First-principles data

Crystal, Symmetry, Case, Theory, Result
"HKMG stack (NbN metal, 1.8 nm HfO2 high-k, 1 nm SiO2 IL) with 1 La at the cap plane, 3 N at the O plane and 2 atom(s) missing from the second plane", -, -, our DFT code (r2SCAN), transistor threshold voltage VTH 0.00649 V; common logarithm of the gate leakage current per unit area -4.37 A/cm²; effective work function 4.23 eV
Zn-doped Ge with a doping level of 10^18 cm⁻³ and a growth temperature of 900 °C, -, -, VASP (PBEsol with hybrid band edges), base-10 logarithm of the hole concentration per cm³ 18.09; acceptor binding energy 0.0197 eV; supersaturation in energy terms -0.573 eV
"Cu/Ni(111) (ε = +1.5%, T = 160 °C, p = 100 Pa)", -, -, VASP (RPBE), "lowest second-layer exchange energy 0.24 eV; ΔE‡(O + H) 1.07 eV; forward activation energy of the OH + H step 0.79 eV; decimal logarithm of the time required for cleaning, in s 2.13"
barium–phosphorus complex in 10 nm thick Ga19In17N36, -, -, VASP (PBE), defect level position above Ev 1.153 eV
KSc2F7, "C2/m, no. 12", -, r2SCAN+rVV10, E_f -4.10 eV per atom
WMo2O9, "P2_1/m, no. 11", -, r2SCAN+rVV10, cell volume per atom 12.3 Å3/atom
BiInO3 (bismuth indate), "Pnma, no. 62", -, HSE06 hybrid DFT, calculated direct gap Eg^dir 3.82 eV
LaRhGe, Pmmn, no spin, r2SCAN+rVV10, D_calc 8.02 g/cm³; cohesive energy (E_coh) 5.66 eV per atom; total DOS at the Fermi energy 0.465 per eV per atom
Ce4H(NH2)3N4, "Cm, no. 8", -, r2SCAN+rVV10, energy above the convex hull of competing phases 31 meV atom⁻¹
LaCu2 (10-11) surface, "P6/mmm, no. 191", -, r2SCAN meta-GGA, surface energy σ 0.98 J m-2
CoBe3, Pm-3m, -, DFT (PBE), net magnetization 0.00 Bohr magnetons per atom
La2YGaO6, Cmc21, -, r2SCAN meta-GGA, cell volume per atom 14.9 Å3/atom